DFT results

Calculations on solute W at the coherent Rh(111)/Ru(0001) heterointerface (Rh-site substitution 3.3 Å from the interfacial plane, one impurity atom per 0.75 nm², supercell of 1:1 surface unit cells, 0° in-plane rotation, -0.6% and -0.6% strain applied to Ru) with r²SCAN (remark: not checked against measurements; an idealized interface, with no sites tried inside the Ru) yield an E_seg relative to a substitutional site in bulk Rh (negative if bound) of 0.19 eV.
With r²SCAN, we obtain for Co segregated at the Σ3 (112)[1-10] symmetric tilt grain boundary in fcc Rh (lowest-energy interstitial site, one solute atom per 0.71 nm²) (remark: this method missed its lab check) an E_seg relative to a substitutional site in bulk Rh (negative if bound) of 1.38 eV.
Calculations on titanium at the coincidence-lattice interface between the (111) face of Rh and the (001) face of TiN (one impurity atom per 1.00 nm², near-coincidence match of 16:11 surface cells, in-plane rotation 4.3°, misfit accommodated by straining TiN 2.4% and -0.8%) with r²SCAN (remark: not checked against measurements; an idealized interface, with no sites tried inside the TiN) yield a solute segregation energy to the lowest-energy site from a substitutional site in bulk Rh (negative if bound) of -0.14 eV.
Calculations on Mn at the coincidence boundary between Rh (111) and hexagonal wurtzite AlN (000-1) terminated by N (on the most open Rh position, 1 solute per 0.75 nm², 4:3 surface-cell ratio, 30° in-plane rotation, AlN under -0.1% and -0.1% strain) with r²SCAN (remark: not checked against measurements; an idealized interface, with no sites tried inside the AlN) yield an E_seg relative to a substitutional site in bulk Rh (negative if bound) of -0.59 eV.